H at the Σ5 (310)[001] symmetric tilt grain boundary in fcc Rh, 1.09 solute atoms per nm² by RPBE (remark: the same calculation in r2SCAN missed its lab check) => most negative segregation energy among the sites, from the most stable site in bulk Rh (negative = attractive) -0.30 eV